Computed values

Li3VNi3O8 (space group R-3m) by DFT (PBE) → ΔH_f -1.50 eV atom⁻¹
CoPt2NiSi4 (space group Pm) by r2SCAN meta-GGA (remark: doubtful: it includes the strain energy of another functional's geometry) → ΔH_f -0.57 eV atom⁻¹
Bi4Ti3O12 (space group I4/mmm), started as Fmmm by DFT (PBE) → ΔH_f -2.07 eV atom⁻¹
ordered Na3OCl0.5Br0.5 (space group P4/mmm) by r2SCAN meta-GGA (remark: doubtful: it includes the strain energy of another functional's geometry) → ΔH_f -1.64 eV atom⁻¹
ZrO2 (zirconium oxide) (space group Pnma) by DFT (PBEsol) → ΔH_f -3.36 eV atom⁻¹ [expt.: ZrO2 (phase not stated): formation enthalpy -1101.3 kJ/mol (298 K)]
AlB3As4 (space group Imm2) by PET-OMat-S (machine-learned potential) (remark: doubtful: it includes the strain energy of another functional's geometry) → ΔH_f 0.54 eV atom⁻¹
Sm2Pt6Ni2P (space group Amm2) by DFT (PBE) → ΔH_f -0.85 eV atom⁻¹
tetragonal thallium indium ditelluride by DFT (PBEsol) → ΔH_f -0.32 eV atom⁻¹
MoTi3Nb2N6 (space group P4/mmm) by TPSS (remark: doubtful: it includes the strain energy of another functional's geometry) → ΔH_f -1.28 eV atom⁻¹
NiRh2Al5 (space group Pmm2) by r2SCAN meta-GGA (remark: doubtful: it includes the strain energy of another functional's geometry) → ΔH_f -0.62 eV atom⁻¹
RuNiCuAl3 (space group Amm2) by AM05 → ΔH_f -0.56 eV atom⁻¹
PbCd2SeTe2 (space group Imm2) by SevenNet-0 (machine-learned potential) → ΔH_f -0.47 eV atom⁻¹